1. ZrMgSb in P4/nmm: r²SCAN energy of formation -0.64 eV per atom
2. InPt4La in F-43m: r²SCAN energy of formation -0.90 eV per atom
3. TiRh2Te6 in P-31m: r2SCAN+D4 energy of formation -0.50 eV per atom
4. InCuSrS3 in Cmcm: r2SCAN+rVV10 energy of formation -1.19 eV per atom
5. MgLiGeS3 in P-31m: r2SCAN+rVV10 energy of formation -1.16 eV per atom
6. CaZnSiO4 in Pnma: r²SCAN energy of formation -2.78 eV per atom
7. Mg2SrN2 in P-3m1: r²SCAN energy of formation -0.87 eV per atom
8. La2GaIrO6 in P21/c: r²SCAN energy of formation -2.60 eV per atom
9. Au2Mg in I4/mmm: r²SCAN energy of formation -0.47 eV per atom
10. OsRuSi2 in P21: r²SCAN energy of formation -0.52 eV per atom
11. Ti3Se2S2 in C2/m: r²SCAN energy of formation -1.50 eV per atom
12. B2O3 in R-3c: r²SCAN energy of formation -2.51 eV per atom [measured: B2O3 (hexagonal, P3121): formation enthalpy -1272 kJ/mol]
13. Ho2Ge2O7 in C2/m: r²SCAN energy of formation -2.86 eV per atom
14. Mg2Cu6Li4As4S13 in I-42m: HSE energy of formation -0.71 eV per atom
15. Cs2Hg3C22 in Cmmm: r²SCAN energy of formation -0.03 eV per atom
16. Ge3MoTe3O2F16 in C2: r2SCAN+rVV10 energy of formation -2.27 eV per atom
17. zinc-blende GaSb in F-43m: r2SCAN+rVV10 energy of formation -0.20 eV per atom [measured: formation enthalpy -41.7 kJ/mol (ZnS type, 298 K)]
18. PtNi3N in Pm-3m: GGA-PBEsol energy of formation -0.04 eV per atom
19. TaTiCsO5 in Pnma: HSE energy of formation -2.88 eV per atom
20. Zr9Sc4S24 in C2/m: r2SCAN+rVV10 energy of formation -1.90 eV per atom
21. ThAlF7 in P212121: r²SCAN energy of formation -4.14 eV per atom
22. VTl3O4 in Imm2: r²SCAN energy of formation -1.69 eV per atom
23. La2BN3 in Cmcm: r²SCAN energy of formation -1.49 eV per atom
24. Ag2Sr2SeSF2 in P4mm: HSE energy of formation -2.17 eV per atom
25. Ti4SiBi2 in I4/mcm: r²SCAN energy of formation -0.51 eV per atom
26. Mn4Y3CaSrK3O16 in P21: r²SCAN energy of formation -2.69 eV per atom
27. Ge3N4 in I-43d: HSE energy of formation -0.03 eV per atom [measured: Ge3N4 (phase not stated): formation enthalpy -65.3 kJ/mol (298 K)]
28. Os4ZnGa6Si in P2: r²SCAN energy of formation -0.19 eV per atom
29. Sn2AsTe in R3m: r2SCAN+rVV10 energy of formation -0.13 eV per atom
30. Pb2Hf5C3 in I4/mmm: r²SCAN energy of formation -0.62 eV per atom
31. CsRuIr2As3 in C2/m: r²SCAN energy of formation -0.51 eV per atom
32. Pt in Pm-3n: r²SCAN energy of formation 0.27 eV per atom